Calculated properties

Formula; Symmetry; Functional; Result
Ca10AlTi8TaSi10O50; P-1; DFT (r2SCAN); "mean Bader charge (Ca) 1.64 e; mean Bader charge (Al) 2.61 e; mean Bader charge (Ti) 2.40 e; mean Bader charge (Ta) 3.07 e; mean Bader charge (Si) 3.31 e; mean Bader charge (O) -1.49 e"
ordered Na₀.₅Li₀.₅CuF₄; I422; DFT (r2SCAN); "mean Bader charge (Na) 0.91 e; mean Bader charge (Li) 0.94 e; mean Bader charge (Cu) 1.60 e; mean Bader charge (F) -0.63 e"